[PET-OMAD-S (machine-learned potential)] Al4 C5 Hf1 Zr1 (R3m), neutral carbon vacancy defect (site 1 of 5), 33-atom supercell, referenced to the pure elements: E_form = 0.92 eV
[PBE+D3(BJ)] Au1 Ge1 La1 (P63mc): average DOS within approximately ±0.4 eV of the Fermi level = 0.235 states/eV per atom
[PBE+D3(BJ)] S1 Se1 Si1 (P3m1), two-dimensional (2D) nanosheet, thickness of 2 layers (remark: doubtful): conduction band minimum below the vacuum level = 5.48 eV
[DFT-LDA] B1 N1 (P-6m2): elastic modulus C44 = 8.24 GPa
[DFT (PBE)] Ge1 Si1 W1 (I4mm), neutral germanium-on-silicon antisite defect, 27-atom supercell, referenced to the pure elements (remark: doubtful: it includes the strain energy of another functional's geometry): E_form = 0.76 eV
[DFT (PBE)] VRuN (I-4m2): average DOS within approximately ±0.4 eV of the Fermi level = 0.841 states/eV per atom
[DFT (PBEsol)] In2SbBi, Si substituting for Bi (site 2 of 3) in a sheet, 1 in 6: unit cell dimension a = 4.738 angstrom, distance between the outermost atomic planes = 13.42 angstrom, average distance from the dopant site to its 4 nearest neighbors = 2.829 angstrom, relative variation of the area per atom = -1.344 %
[MACE-MPA-0 (machine-learned potential)] L12 Ag3Au (Pm-3m): bulk modulus = 92 GPa
[vdW-DF-cx] HfZrTiN3 (C2): average DOS within approximately ±0.4 eV of the Fermi level = 0.378 states/eV per atom
[DFT (PBE)] NiH (Fm-3m), (001) surface, 9.3 Å film: E_surf = 1.26 J m-2
[DFT (PBEsol)] As1 Cd1 Co1 (P4/nmm), neutral native arsenic interstitial, supercell size: 24 atoms: maximum change in position of a host atom = 1.164 angstrom
[DFT (PBEsol)] B2 ScAl (Pm-3m): unit cell dimension a = 3.344 angstrom; vs lab value: a = 3.45 Å (CsCl type, 298 K)
[DFT (PBE)] (11-20) ordered Cd0.5Zn0.5S surface (R3m), 9.9-Å-thick slab: valence band maximum below the vacuum level = 5.95 eV
[HSE06@PBE] C (Fd-3m), (111) surface, 10.3 Å film, hydrogen-capped: calculated band gap E_g = 3.46 eV; vs lab value: bulk C (diamond, Fd-3m): band gap = 5.4 eV (0 K)
[HSE06@PBE] H3 Mg3 N1 (Pm-3m), neutral hydrogen vacancy defect, supercell size: 56 atoms: calculated largest energy gap near the Fermi level = 2.011 eV, calculated gap between the highest occupied and lowest unoccupied levels = 1.621 eV, maximum site-projected spin moment = 0.019 μ_B
[PET-OMat-S (machine-learned potential)] (10-10) Ba1 Tl2 surface (P63/mmc), 9.1-Å-thick slab: E_surf = 0.60 J m-2
[HSE06 hybrid DFT] InGaSe2 (R3m), sheet, 2 layers (remark: doubtful): conduction band minimum below the vacuum level = 4.33 eV
[DFT (PBEsol)] Nb1 O8 Ti2 W1 (Immm): formation energy from the elements = -2.72 eV per atom
[DFT (PBEsol)] Co1 Fe1 Ti2 (Fm-3m): VRH Poisson's ratio = 0.324, polycrystalline longitudinal sound velocity = 6.525 km s⁻¹, S-wave velocity of the polycrystalline material = 3.332 km s⁻¹, Debye temperature from elastic wave velocities = 478.6 K
[AM05] TaN (P-62m), (10-10) surface, 12.0 Å film: work function φ = 3.96 eV; vs lab value: TaN (phase not stated): work function = 4.3 eV (film, approximate, gate metal)
[r2SCAN meta-GGA] As2 C1 Ca3 V1 (P-6m2), neutral vanadium vacancy defect, 28-atom supercell, referenced to the pure elements (remark: doubtful: it includes the strain energy of another functional's geometry): E_form = 1.41 eV
[PBEsol+D3] Hg1 Mg2 S2 Se1 (P3m1), antimony on the selenium site, 1 out of 4 (remark: doubtful: the moment doesn't fit the electron count, so bands are partly filled on this k-mesh): total spin magnetic moment of the cell = 0.539 μ_B, maximum site-projected spin moment = 0.096 μ_B
[DFT (PBEsol)] (11-20) Al2 As1 Ga1 P2 surface (P3m1), 5.9-Å-thick slab: E_surf = 0.93 J m-2
[SevenNet-l3i5 (machine-learned potential)] Ca2 O6 Ru1 Ti1 (P4/mmm): volume per atom = 11.9 Å^3/atom
[DFT (PBE)] Mg3GaAlO6 (R3m): unit cell dimension a = 3.217 angstrom, unit-cell edge length c = 41.13 angstrom
[DFT (PBEsol)] (11-20) Al1 Bi1 In1 P1 surface (R3m), 4.3-Å-thick slab: calculated band gap E_g = 1.45 eV
[AM05] fluorite-type CoSi2, copper on the cobalt site, 1 out of 8: average DOS within approximately ±0.4 eV of the Fermi level = 0.287 states/eV per atom
[HSE06 hybrid DFT] (11-20) Al2 C1 Te1 surface (R3m), 7.3-Å-thick slab: calculated band gap E_g = 1.48 eV
[r2SCAN meta-GGA] Au1 Ge1 Sc1 (F-43m): VRH Poisson's ratio = 0.314, polycrystalline longitudinal sound velocity = 4.431 km s⁻¹, S-wave velocity of the polycrystalline material = 2.307 km s⁻¹, Debye temperature from elastic wave velocities = 282.2 K
[DFT (PBEsol)] Ge1 Ni1 Pt1 Si1 (Pmn21): volume per atom = 14.1 Å^3/atom
[DFT (PBEsol)] MgAu2TiGe2 (R3m): unit cell dimension a = 4.293 angstrom, unit-cell edge length c = 21.27 angstrom, theoretical density = 8.970 g/cc, ⟨d_NN⟩ = 2.613 angstrom, shortest interatomic contact = 2.591 angstrom
[DFT (PBE)] Bi1 Fe2 Mn1 O6 (R3) (remark: not the ground state): average DOS within approximately ±0.4 eV of the Fermi level = 0.806 states/eV per atom, degree of spin polarisation around E_F = -32.12 %, maximum site-projected spin moment = 3.528 μ_B